{"compound": "triclinic Ag2Cr2O7 (disilver dichromate)", "space_group": "P-1, #2", "system": "point defect Mg_Ag (5-fold site), substitution level 1/8", "method": "SOGGA11", "remark": "doubtful: it includes the strain energy of another functional's geometry", "energy of substitution [eV]": -4.43}